Computed values

vdW-DF2 gives Pt substituting for Pd (next to 4 Cu, 4 Mg and 6 Pd) in Mg4Pd5Cu (space group P4/mmm) (1 in 20) a DOS within ~0.4 eV of EF of 0.328 states/eV per atom. r²SCAN+D3(BJ) predicts that an ultrathin sheet of Sn4SSe7 (space group #8) (2-layer) has a mean nearest-neighbour distance of 2.674 Å, a distance between the outermost atomic planes of 9.450 Å and a mean spacing of neighbouring layers of 6.226 Å. rev-vdW-DF2 predicts that In_Ge in Sr2Pt3Al4Ge (space group #115) (1 out of 4) (remark: doubtful: it includes the strain energy of another functional's geometry) has a ΔE_sub of 0.31 eV. r²SCAN gives neutral Y_Sc in YScAs2O8 (space group #119) (48-atom simulation cell, with respect to the elemental phases) a defect formation energy of -1.04 eV. GGA-PBEsol predicts that neutral V_Mn (12-fold site) in Mn4C (space group #221) (calculated in a cell of 40 atoms) (remark: doubtful) has a DOS within ~0.4 eV of EF of 0.893 states/eV per atom and a spin polarisation in the vicinity of the Fermi level of -38.25 %. PBEsol+DMFT predicts that the (110) facet of Mn2FeAl3 (space group #123) (d_slab = 8.0 Å) has a calculated energy band gap of 0.00 eV. GGA-PBEsol gives Hf2ZrSnO8 (space group P-42m) (remark: doubtful: two programs disagree under PBEsol) a formation enthalpy of -3.07 eV atom⁻¹. HSE12s gives the (100) facet of AlB2As3 (space group #119) (d_slab = 3.5 Å) an E_vac − E_CBM of 3.84 eV.